Calculated properties

We ran r2SCAN+rVV10 on the reaction Zr(NMe2)4 → C8H23N4Zr* + H* (by C-H scission; Zr(NMe2)4 = tetrakis(dimethylamido)zirconium) at a full inhibitor layer of (dimethylamino)trimethylsilane (bound by SiMe3(NMe2) → SiC5H14N* + ½ H2; 2.0 per nm²) on bare tungsten(110) (1.48 nm² supercell) (remark: an unconfirmed saddle; the inhibitors move aside, over an unknown barrier) and found that its interatomic distance between the reacting carbon and hydrogen atoms at the transition state is 1.67 Å, its interatomic distance between the reacting hydrogen and tungsten atoms at the transition state is 2.25 Å and its interatomic distance between the reacting carbon and tungsten atoms at the transition state is 2.56 Å.

We ran r2SCAN+rVV10 on the reaction Ru(EtCp)2 → C14H17Ru* + H* (by C-H scission; Ru(EtCp)2 = bis(ethylcyclopentadienyl)ruthenium) at a full inhibitor layer of butanal (bound by butanal → C4H7O* + ½ H2; 3.8 per nm²) on bare ruthenium(0001) (1.57 nm² supercell) (remark: the inhibitors move aside, over an unknown barrier) and found that its interatomic distance between the reacting carbon and hydrogen atoms at the transition state is 1.74 Å, its interatomic distance between the reacting hydrogen and ruthenium atoms at the transition state is 1.66 Å and its interatomic distance between the reacting carbon and ruthenium atoms at the transition state is 2.29 Å.